Simulation summary

Crystal; Space group; Case; Functional; Remark; Result
unmodified α-Al2O3(0001) surface; -; "etch step *AlF + HF(g) → *AlF-F + H (on 1 O) (HF splitting its H-F bond; once the site has reacted with 1 HF), surface area of 1.37 nm² per cell"; RPBE//r2SCAN+rVV10; not checked against measurements; "reactant adsorption energy before reaction (negative means binding) -0.38 eV; energy of the product relative to the separated reactants 0.04 eV; reaction energy of the same dissociation from separated reactants to the lowest-energy product found (bonding may differ from the equation) -0.29 eV"
amorphous In-Ga-Zn-O (In:Ga:Zn = 1:1:2); -; "Ga atom (bonded to 5 O; 3.65 Å from the defect) at interstitial H (charge -1; as H on metal; nearest metals Zn at 1.7 Å, In at 1.9 Å, Zn at 2.3 Å, Zn at 2.9 Å and Ga at 3.1 Å)"; HSE06 on r2SCAN geometries; "such values missed their lab check; a learned potential made the glass; usually not the lowest form at this charge; includes a lasting rearrangement of the glass"; ⁷¹Ga quadrupole coupling constant (C_Q) 27.2 MHz
AlN(10-10) fully covered with Al–NH2 and N–H groups (one adsorbate per top-layer Al or N); -; band of the symmetric N-H stretch of NH2 bonded to Al (one mode per cell) at the reacting site after the step N-H* + Hf(NEtMe)4 → N-Hf(NEtMe)3* + HNEtMe, in-plane cell area of 0.9 nm²; rev-vdW-DF2; the product may have lower forms; average length of the stretching bonds 1.022 Å
pseudomorphic Mg on V(100); -; -; rev-vdW-DF2; the same calculation in r2SCAN+rVV10 missed its lab check on wetting; "wetting energy per atom for monolayer 1 (relative to unstrained bulk metal, negative if wetting is favorable) -0.53 eV; layer 2 addition energy per atom, relative to the equilibrium bulk metal 0.08 eV; layer 3 addition energy per atom, relative to the equilibrium bulk metal 0.05 eV; energy per unit area to cover the bare substrate with one monolayer taken from the bulk metal -0.95 J/m^2; cohesive energy per atom of the first monolayer on the substrate, including film–substrate bonding, vs. free atoms (positive = bound) 1.90 eV; energy per atom to bury the first monolayer beneath the top substrate layer 1.94 eV"
N2H4 on clean monoclinic ZrO2(-111); -; coverage 0.75 × 10¹⁴ cm⁻², molecular state; r2SCAN+rVV10; -; "net atoms-in-molecules (Bader) charge on the adsorbate 0.09 e; VL shift upon adsorption -0.90 eV"
bare (0001)-oriented Ru; -; gain peak (mostly the antisymmetric deformation of CH3 bonded to N) in the infrared difference spectrum (after less before, reacting groups only, field normal to the surface, 20 cm-1 line width) of the step Hf(NMe2)4 → Hf(NMe2)3* + NMe2*, in-plane cell area of 1.0 nm²; r2SCAN+rVV10; "not checked against measurements; the product may have lower forms"; height-matched single-line IR intensity gained per simulation cell 2.4 km/mol
Si nitride Si-N bond cleavage by H2F3⁻ (Si(NH2)3-NHSiH3 cluster, aqueous phase); -; with 3 extra explicit water molecules and 1 M etchant, via an associative route other than the lowest route identified; ωB97M-V/C-PCM//B3LYP-D4; "this method missed its lab check; ωB97M-V's Si-N barriers are far below those from measured etch rates"; Gibbs free energy barrier at 25 °C (largest rise from the reactants or any preceding minimum) 49.5 kJ/mol
gaseous AlMe2(dmp); -; name: (3-dimethylaminopropyl)dimethylaluminium; binary-encounter-Bethe (BEB) theory on Hartree-Fock orbitals with an ωB97M-V threshold; not checked against measurements; "σ_ion (total, electron impact, 10 eV) 0.339 Å²; σ_ion (total, electron impact, 12 eV) 1.11 Å²; σ_ion (total, electron impact, 15 eV) 3.25 Å²; σ_ion (total, electron impact, 20 eV) 8.56 Å²; σ_ion (total, electron impact, 30 eV) 16.4 Å²; σ_ion (total, electron impact, 50 eV) 22.9 Å²"
amorphous Ta2O5 with 4.7 OH per nm²; -; reaction O-H* + MoOF4 → O-MoOF3* + HF, 1.27 nm² cell, gas at 10 Pa; transition-state theory on optB88-vdW//r2SCAN+rVV10; "r2SCAN+rVV10 missed its lab check on sticking probabilities; a lower path may exist; a proton moves first, over the path's highest saddle; includes a surface proton's move; one patch of a glass that a learned potential made; the slab has a lower form; with estimated vibrations"; "Arrhenius activation energy for reaction from the adsorbed state (250 °C) 0.48 eV; log10 of the surface reaction rate constant relative to the adsorbed state, k in s⁻¹, T = 250 °C 7.6"
gas-phase reaction CH3NCO → CH3N + CO; -; -; PBE0-D3(BJ); not checked against measurements; "ΔH_rxn at 298 K 335.8 kJ/mol; entropy change of the reaction at 298 K and 1 bar 141 J/(mol K)"
amorphous In2O3; -; "In atom (neighbours O at 2.05, 2.13, 2.17 and 2.20 Å; H at 1.82 Å; nearest metal In at 3.24 Å; 1.82 Å from the defect) at interstitial H (charge -1; as H on metal; nearest metals In at 1.8 Å, In at 2.0 Å, In at 2.5 Å, In at 3.3 Å and In at 3.7 Å)"; LAK on r2SCAN geometries; "such values missed their lab check, which had only other elements; a learned potential made the glass; usually not the lowest form at this charge; the sign means little, as η is near 1"; "quadrupole coupling constant C_Q of ¹¹⁵In -136 MHz; EFG asymmetry parameter η 0.88"
alpha-quartz SiO2; P3221; Sc on Si's site, charge +1, spin 1, about C1 symmetry, nucleus: O with 1 Si at 1.60 Å and 1 Sc at 1.90 Å, 2.75 Å from the atom with the most spin; hybrid DFT (HSE06); a lower, rearranged state exists; "isotropic ¹⁷O hyperfine constant A_iso -10.2 MHz; axial component of the ¹⁷O hyperfine tensor, (A∥ − A_iso)/2 -2.76 MHz; ¹⁷O quadrupolar coupling constant CQ -2.35 MHz; EFG asymmetry parameter η 0.23; Voronoi spin population of the atom 0.035 electrons; spin-up minus spin-down s occupation in the atom's PAW sphere 0.003 electrons"
amorphous In-Ga-Zn oxide (In:Ga:Zn = 1:3:6); -; "O atom (bonded to 4 Zn; 3.30 Å from the defect) at an O vacancy holding one H (charge -1; as H on metal; the missing O was bonded to 1 Ga and 3 Zn; nearest metals Ga at 1.8 Å, Zn at 1.9 Å, Zn at 2.2 Å, Zn at 2.6 Å and Zn at 3.3 Å)"; DFT (r2SCAN); "such values missed their lab check; a learned potential made the glass; metals trap two of the electrons, and in HSE06 such forms are almost never as stable as charge +1"; "¹⁷O C_Q -1.46 MHz; EFG asymmetry parameter η 0.68"
amorphous InGaZnO4 of low density (5.24 g/cm³); -; "In atom (with a share of the trapped electrons; neighbours O at 2.07, 2.13 and 2.21 Å; nearest metal In at 2.84 Å; 1.78 Å from the defect) at an O vacancy holding one H (charge -1; as H on metal; the missing O was bonded to 2 In and 1 Zn; nearest metals In at 1.6 Å, In at 1.8 Å, Zn at 2.2 Å, Zn at 2.6 Å and In at 3.4 Å)"; r2SCAN ΔSCF; "not checked against measurements; a learned potential made the glass; metals trap two of the electrons, and in HSE06 such forms are almost never as stable as charge +1; without the cell's charged background, about 0.2 eV higher per unit of positive charge"; In 3d XPS binding energy shift vs. the mean over In atoms in the defect-free film -0.14 eV
calcium-doped Hf0.5Zr0.5O2 in the polar Pca2_1 phase, Ca on 3.12% of cation sites with compensating V_O on 1.56% of O sites; -; Zr16Hf15CaO63 SQS supercell, one configuration, matched to the polar phase's (111) plane at 0% biaxial strain, own lowest-energy orientation; HSE06 on r2SCAN+rVV10 geometries; not checked against measurements; "energy of the highest filled state with respect to the polar Pca2_1 film's, with the anions as the alignment reference 0.00 eV; CBM relative to the polar Pca21 film's CBM, anion-aligned 0.00 eV"
amorphous gallium-zinc oxide (1:1 Ga:Zn); -; "Ga atom (neighbours O at 1.82, 1.83, 1.88 and 1.88 Å; nearest metal Ga at 3.01 Å; 4.22 Å from the defect) at an O vacancy (charge +1; the missing O was bonded to 2 Ga and 2 Zn; nearest metals Ga at 1.9 Å, Zn at 1.9 Å, Zn at 2.5 Å, Zn at 3.0 Å and Ga at 3.1 Å)"; DFT (r2SCAN); "a learned potential made the glass; this form is never the stable one in HSE06"; "s-like net spin within the atom's PAW radius 0.005 electrons; l = 1 projected spin population in the atom's PAW augmentation sphere 0.005 electrons; d-orbital spin population in the atom's PAW sphere 0.002 electrons"